Simulation summary

PBE gives hexagonal Os9Ca2B6 (space group No. 191) an E_form of 0.08 eV/atom.
r²SCAN+rVV10 predicts that orthorhombic K11Rb3Br14 (space group No. 44) has an E_form of -1.93 eV/atom.
r2SCAN gives cubic Tc2LaKO6 (space group No. 225) an E_form of -2.28 eV/atom.
r2SCAN gives tetragonal Mn2EuGeSi (space group No. 107) an E_form of -0.55 eV/atom.
r2SCAN predicts that monoclinic SnLuNa3O5 (space group No. 12) has an E_form of -2.34 eV/atom.
r2SCAN gives tetragonal CuNiEuP2 (space group No. 119) an E_form of -0.84 eV/atom.
r²SCAN+U gives monoclinic MnAsO4·H2O (space group No. 15) an E_form of -1.52 eV/atom.
PBE predicts that cubic Rh6UYB2 (space group No. 225) has an E_form of -0.69 eV/atom.
r2SCAN predicts that orthorhombic IrOs6 (space group No. 62) has an E_form of -0.01 eV/atom.
r²SCAN+U+rVV10 predicts that tetragonal TaMnSr2O6 (space group No. 87) has an E_form of -3.10 eV/atom.
r2SCAN gives orthorhombic InAuRb2 (space group No. 63) an E_form of -0.21 eV/atom.
r2SCAN predicts that CaMg6Pt3 (space group P-6m2) has an E_form of -0.55 eV/atom.
r²SCAN+U predicts that rhombohedral CrAlAu2O4 (space group No. 166) has an E_form of -1.86 eV/atom.
r²SCAN+U gives orthorhombic ReMnBr6 (space group No. 58) an E_form of -0.74 eV/atom.
PBEsol gives hexagonal Cu3NaS3 (space group No. 187) an E_form of -0.38 eV/atom.
HSE06 predicts that orthorhombic Al2BaSe2S2 (space group No. 66) has an E_form of -1.58 eV/atom.
r²SCAN+U gives tetragonal Ni2Rb3Cs4F11 (space group No. 139) an E_form of -2.76 eV/atom.
r2SCAN predicts that rhombohedral Zr2CN (space group No. 166) has an E_form of -1.53 eV/atom.
r2SCAN predicts that TlPb3 (space group Pm-3m) has an E_form of -0.01 eV/atom.
r²SCAN+U predicts that monoclinic AlMnBeO4 (space group No. 4) has an E_form of -2.78 eV/atom.
r²SCAN+rVV10 gives SrFe2Se4 (space group I4/m) an E_form of -0.91 eV/atom.
r²SCAN+rVV10 gives hexagonal TaCsTe3 (space group No. 194) an E_form of -0.74 eV/atom.
HSE06 gives LaBO3 (space group Pnma) an E_form of -3.22 eV/atom.
r2SCAN gives hexagonal Ta2Ba4O9 (space group No. 194) an E_form of -3.21 eV/atom.
r2SCAN predicts that orthorhombic lead hexafluorozirconate (space group No. 67) has an E_form of -3.53 eV/atom.
PBE gives Ta2MnSi6 (space group C222) an E_form of -0.36 eV/atom.
PBEsol predicts that orthorhombic CoLaH3 (space group No. 63) has an E_form of -0.43 eV/atom.
r2SCAN predicts that tetragonal AuAgGd (space group No. 107) has an E_form of -0.58 eV/atom.
r2SCAN predicts that tetragonal Rh2GdSi2 (space group No. 139) has an E_form of -1.17 eV/atom.
PBE predicts that Lu3O4Br (space group Cmcm) has an E_form of -3.25 eV/atom.
r2SCAN predicts that tetragonal Mn4NaP3 (space group No. 107) has an E_form of -0.56 eV/atom.
r²SCAN+rVV10 gives rhombohedral CaLiC2N (space group No. 160) an E_form of -0.53 eV/atom.